DFT results

Crystal	Symmetry	Method	Remark	Result
I2BrF	C2/m	r²SCAN+D3(BJ)	doubtful	direction-averaged hole mass mh (harmonic mean) 1.520 mₑ
SrZnSO5	C2/c	r²SCAN+D3(BJ)-ATM	-	direction-averaged hole mass mh (harmonic mean) 2.243 mₑ
CsLiZnSe2	I-4m2	r2SCAN	-	direction-averaged hole mass mh (harmonic mean) 0.638 mₑ
SrCaMo2O8	I-4	r2SCAN	-	direction-averaged hole mass mh (harmonic mean) 2.346 mₑ; ω_max(Γ) of the simulation cell 902.2 cm^-1; energy relative to the composition-weighted average of CaMoO4 and SrMoO4 in their I41/a forms 8.057 meV per atom
CaRhO6Cl	P312	LAK	-	direction-averaged hole mass mh (harmonic mean) 2.732 mₑ
B5P2As2Sb	Imm2	r2SCAN	-	direction-averaged hole mass mh (harmonic mean) 0.308 mₑ
In3GaSe2S2	Cm	rVV10	-	direction-averaged hole mass mh (harmonic mean) 0.364 mₑ; G_Hill 16.51 GPa; Young's modulus (Voigt–Reuss–Hill average) 41.78 GPa; Hill-averaged Poisson ratio 0.265
In5Al2P7	R3m	PBEsol	-	direction-averaged hole mass mh (harmonic mean) 0.203 mₑ; G_Hill 35.21 GPa; Young's modulus (Voigt–Reuss–Hill average) 90.78 GPa; stiffness matrix element C11 125.5 GPa; stiffness matrix element C12 48.20 GPa
BeZnSi2Sb2P2	C2	WC	-	direction-averaged hole mass mh (harmonic mean) 0.189 mₑ
MgSnTe2	P3m1	WC	-	direction-averaged hole mass mh (harmonic mean) 0.573 mₑ
Ca2Sn3PbTe6	C2	optB88-vdW	-	direction-averaged hole mass mh (harmonic mean) 0.123 mₑ
Al2CTe	I-42d	r2SCAN	-	direction-averaged hole mass mh (harmonic mean) 0.413 mₑ